aminated monoclinic HfO2(001), with 3.8 bridging NH2 and 3.8 bridging OH per nm², band of the antisymmetric N-H stretch of NH2 bonded to two Hf (one mode per cell) at the reacting site before the step N-H* + SiMe3(NMe2) → N-SiMe3* + HNMe2, 1.1 nm² cell | GGA-PBEsol (remark: not checked against measurements) | infrared intensity (per cell, field normal to the surface): 1.9 km/mol
bare m-ZrO$_{2}$(-111), band of the rock of CH3 bonded to Si (the higher in wavenumber of 2 such; 3 modes per cell) at the reacting site after the step SiMe3(NMe2) → SiMe3* + NMe2*, 1.3 nm² supercell | rev-vdW-DF2 (remark: not checked against measurements; the product may have lower forms) | infrared intensity (per cell, field normal to the surface): 19 km/mol
NH$_{2}$/NH-terminated β-Si$_{3}$N$_{4}$(0001) (6.0 NH$_{2}$ nm⁻², 6.0 NH nm⁻²), band of the antisymmetric Si-N stretch of N bonded to Hf and three Si (mixed with the Si-N stretch of NH bonded to Hf and Si; the lower in wavenumber of 2 such; one mode per cell) at the reacting site after the step N-Hf(NH2)(NMe2)2* + NH3 → N-Hf(NH2)2(NMe2)* + HNMe2 (earlier: Hf(NMe2)4 binds at N-H and loses NMe2 as HNMe2, then NH3 replaces the grafted group's NMe2 with NH2, releasing HNMe2), 1.5 nm² supercell | GGA-PBEsol (remark: not checked against measurements; another conformer than in r2SCAN+rVV10; the product may have lower forms; rough, from few k-points) | infrared intensity (per cell, summed over both in-plane directions): 170 km/mol
Ge(110) covered with hydrogen except at the reacting site, band of the bend of GeH bonded to three Ge (2 modes per cell) beside the reacting site before the step SiH4(g) → SiH3* + H* (at two bonded surface atoms (bare Ge and bare Ge)), 1.4 nm² supercell | GGA-PBEsol (remark: not checked against measurements) | infrared intensity (per cell, field normal to the surface): 1.2 km/mol
bare Al(111), band of the twist of CH2 bonded to C and Ru (mixed with the rock of CH2 bonded to C and Ru; the higher in wavenumber of 2 such; one mode per cell) at the reacting site after the step Ru(dmbd)(CO)3 → Ru(dmbd)(CO)2* + CO* (dmbd = 2,3-dimethylbutadiene), 1.1 nm² cell | r2SCAN+rVV10 (remark: not checked against measurements; the product may have lower forms) | infrared intensity (per cell, field normal to the surface): 0.0 km/mol
clean Ru(0001) surface, band of the skeletal bend at Si bonded to three F and two Ru (mixed with the Ru-F stretch of F bonded to Ru and Si; the lower in wavenumber of 2 such; one mode per cell) at the reacting site before the step F* + SiF3* → SiF4 (earlier: SiF4 dissociates at its bond to F), 1.0 nm² supercell | r2SCAN+rVV10 (remark: not checked against measurements) | infrared intensity (per cell, field normal to the surface): 0.0 km/mol
α-cristobalite SiO2(101) with 4.9 single silanols per nm², band of the Si-O stretch of OH bonded to Si (mixed with the wag of CH2 bonded to C and Ru; motion of the slab's own bonds; the higher in wavenumber of 2 such; one mode per cell) at the reacting site after the step O-H* + Ru(EtCp)(dmpd) → O-Ru(dmpd)* + EtCpH (dmpd = 2,4-dimethylpentadienyl), 1.6 nm² cell | rev-vdW-DF2 (remark: not checked against measurements; the product may have lower forms) | infrared intensity (per cell, field normal to the surface): 1.5 km/mol
hydroxylated α-Al$_{2}$O$_{3}$(0001) with a bridging OH density of 15.3 nm⁻², band of the Mo-O stretch of O bonded to two Al and Mo (mixed with the Al-O stretch of OH bonded to two Al; Al-O stretch of O bonded to two Al and Mo; one mode per cell) at the reacting site after the step O-H* + MoOCl4 → O-MoOCl3* + HCl, 1.4 nm² supercell | GGA-PBEsol (remark: not checked against measurements; the product may have lower forms; less sure, as it couples to atoms that were held; rough, from few k-points) | infrared intensity (per cell, summed over both in-plane directions): 170 km/mol
Si(111), with one H on each top Si atom, band of the N-C stretch of CH2 bonded to C and N (mixed with the N-C stretch of CH3 bonded to N; 3 modes per cell) at the reacting site after the step Si-H* + Hf(NEtMe)4 → Si-Hf(NEtMe)3* + HNEtMe, 1.2 nm² cell | GGA-PBEsol (remark: not checked against measurements; the product may have lower forms; rough, from few k-points) | infrared intensity (per cell, summed over both in-plane directions): 86 km/mol
bare Mo(110), band of the symmetric stretch of H bonded to Mo and Si (mixed with the antisymmetric stretch of H bonded to Mo and Si; 2 modes per cell) at the reacting site after the step SiH3(NiPr2) → SiH3* + NiPr2*, 1.1 nm² cell | rev-vdW-DF2 (remark: not checked against measurements; the product may have lower forms) | infrared intensity (per cell, field normal to the surface): 13 km/mol
amorphous InGaZnO4 with 6.9 OH per nm², band of the Ga-O stretch of OH bonded to Ga (mixed with the bend of OH bonded to two Zn; the lower in wavenumber of 2 such; 2 modes per cell) at the reacting site before the step O-H* + HfCl4 → O-HfCl3* + HCl, 1.2 nm² cell | GGA-PBEsol (remark: not checked against measurements; one small patch, and a learned potential made the glass; rough, from few k-points) | infrared intensity (per cell, summed over both in-plane directions): 44 km/mol
clean Ir(111) surface, band of the rock of CH3 bonded to Si (the highest in wavenumber of 3 such; 3 modes per cell) at the reacting site before the step SiMe3* → SiMe2* + Me* (earlier: SiMe3(NMe2) dissociates at its bond to NMe2), 1.0 nm² supercell | GGA-PBEsol (remark: not checked against measurements) | infrared intensity (per cell, field normal to the surface): 47 km/mol
hydroxylated hexagonal La$_{2}$O$_{3}$(0001) surface with 10.0 OH/nm², band of the bend of OH bonded to three La (the highest in wavenumber of 3 such; one mode per cell) at the reacting site after the step O-HfCl3* + H2O → O-HfCl2(OH)* + HCl (earlier: HfCl4 binds at O-H and loses Cl as HCl), 1.2 nm² supercell | r2SCAN+rVV10 (remark: not checked against measurements; one of several forms of this termination; the product may have lower forms) | infrared intensity (per cell, field normal to the surface): 0.2 km/mol
clean Si$_{0.5}$Ge$_{0.5}$(001)(2×1), band of the antisymmetric deformation of SiH3 bonded to Si (2 modes per cell) at the reacting site after the step Si2H6(g) → Si2H5* + H* (at the two atoms of one dimer (bare Si and bare Si)), 2.5 nm² supercell | GGA-PBEsol (remark: not checked against measurements; the product may have lower forms) | infrared intensity (per cell, field normal to the surface): 51 km/mol
bare (10-10) surface of GaN, band of the antisymmetric Si-C stretch of CH3 bonded to Si (mixed with the rock of CH3 bonded to Si; the lower in wavenumber of 2 such; one mode per cell) at the reacting site after the step SiMe3(NMe2) → SiMe3* + NMe2*, 1.0 nm² supercell | GGA-PBEsol (remark: not checked against measurements; the product may have lower forms; rough, from few k-points) | infrared intensity (per cell, summed over both in-plane directions): 19 km/mol